| formula | symmetry | theory | remark | enthalpy of mixing ΔH_mix from the I4mm end members ZrTa3Si4Te4 and ZrTa3Ge4Te4 [meV/atom] |
|---|---|---|---|---|
| ZrTa3Si2Ge2Te4 | Fmm2 | DFT-PBEsol | doubtful: it includes the strain energy of another functional's geometry | 6.766 |